Simulation summary

r2SCAN run on monoclinic Ta2ScLaO8 [C2], (100) in-plane biaxial strain of -3% finished: first-shell Sc bond distance (max.) = 2.553 angstrom, strain along the (100) plane normal = 2.383 %
r2SCAN run on thortveitite-type Sc2Ge2O7, (100) in-plane biaxial strain of +1.5% finished: first-shell Sc bond distance (max.) = 2.187 angstrom, strain along the (100) plane normal = -1.488 %
r2SCAN run on orthorhombic InSc2N3 [Immm] finished: first-shell Sc bond distance (max.) = 2.285 angstrom
r2SCAN run on monoclinic ScYC [P2/m], +1.6% [010] uniaxial strain finished: first-shell Sc bond distance (max.) = 2.336 angstrom, avg. transverse strain εT = -0.376 %